DFT results

compound	symmetry	case	method	work function Φ [eV]
(100)-oriented tetragonal TiPtNiZn surface	I-4m2	film thickness 7.6 Å	r²SCAN	4.51